At the r2SCAN level, Ti-site P at the (131) twin boundary in the C54 phase of TiSi₂ (on the Ti site 1.4 Å from the boundary plane, 1 solute atom per 0.73 nm², a < b < c setting) (remark: not checked against measurements) shows an E_seg relative to a substitutional site in bulk TiSi₂ (negative if bound) of -0.42 eV.